{"compound": "Co4Ir(2 3 1) surface", "space_group": "#87", "method": "r²SCAN", "WF [eV]": 4.82}
{"compound": "AlB2-type titanium diboride(11-22) surface", "space_group": "#191", "method": "PBEsol", "WF [eV]": 4.38, "measured": "TiB2 (P6/mmm): work function = 3.88 eV (thermionic constant term, thermionic emission)"}
{"compound": "NdVGe3", "space_group": "P63/mmc", "system": "(10-10) surface", "method": "r²SCAN", "WF [eV]": 4.21}
{"compound": "Fe2Al13(0 2 3) surface", "space_group": "#2", "method": "r²SCAN", "WF [eV]": 4.07}
{"compound": "Gd2PdAl3(2 0 1) surface", "space_group": "#11", "method": "r²SCAN", "WF [eV]": 3.41}
{"compound": "LiPdSn4(0 0 1) surface", "space_group": "#140", "method": "r2SCAN+rVV10", "WF [eV]": 3.37}
{"compound": "LaPd2Ga3", "space_group": "P6/mmm", "system": "(11-20) surface", "method": "r²SCAN", "WF [eV]": 4.01}
{"compound": "Ba3Sn2(3 0 1) surface", "space_group": "#127", "method": "r2SCAN+rVV10", "WF [eV]": 2.67}
{"compound": "Zr5Al3N", "space_group": "P63/mcm", "system": "(21-32) surface", "method": "r²SCAN", "WF [eV]": 3.50}
{"compound": "Ni12Pt3Al(1 1 2) surface", "space_group": "#123", "method": "r²SCAN", "WF [eV]": 4.69}
{"compound": "Zr2ZnAl3(11-20) surface", "space_group": "#166", "method": "r²SCAN", "WF [eV]": 4.19}
{"compound": "Cu8Au2Si", "space_group": "C2/m", "system": "(51-1) surface", "method": "r²SCAN", "WF [eV]": 4.94}
{"compound": "Ta4Ga2N(1 2 0) surface", "space_group": "#55", "method": "r²SCAN", "WF [eV]": 4.39}
{"compound": "Y4CI5", "space_group": "C2/m", "system": "(100) surface", "method": "r2SCAN+rVV10", "WF [eV]": 3.27}
{"compound": "CaPt5(11-21) surface", "space_group": "#191", "method": "r²SCAN", "WF [eV]": 4.88}
{"compound": "RuBe3", "space_group": "I4/mmm", "system": "(211) surface", "method": "r²SCAN", "WF [eV]": 4.68}
{"compound": "half-Heusler VCoSb(1 1 0) surface", "method": "r²SCAN", "WF [eV]": 4.43}
{"compound": "La3Pd4", "space_group": "R-3", "system": "(02-21) surface", "method": "r2SCAN+rVV10", "WF [eV]": 2.79}
{"compound": "CaNbO3(1 0 0) surface", "space_group": "#62", "method": "r²SCAN", "WF [eV]": 2.91}
{"compound": "CaRhBi(0 1 0) surface", "space_group": "#62", "method": "PBEsol", "WF [eV]": 3.64}
{"compound": "Ag2CoO5(0 1 0) surface", "space_group": "#15", "method": "r²SCAN", "WF [eV]": 6.38}
{"compound": "Mn4Ru3Ga2(0 1 -1) surface", "space_group": "#2", "method": "r²SCAN", "WF [eV]": 3.81}
{"compound": "ZrCu6Si2", "space_group": "P4/mmm", "system": "(113) surface", "method": "r²SCAN", "WF [eV]": 4.52}
{"compound": "Y2Ni15Cu2(10-11) surface", "space_group": "#166", "method": "r²SCAN", "WF [eV]": 4.07}